Simulation summary

TASK predicts that Si on C's site near the interface of nitrided SiO2 on the polar faces of 4H-SiC (0.7 Å into the 4H-SiC from interface 1, the Si face, (0001), of 4H-SiC against nitrided SiO2, at a site bonded to 4 Si) (remark: one site in one model; shallow levels aren't counted; includes a wider rearrangement of the stack) has a lowest-formation-energy charge state with the Fermi level at the valence band edge of 4H-SiC of 1 e and a q(EF = EC), 4H-SiC of 0.00 e.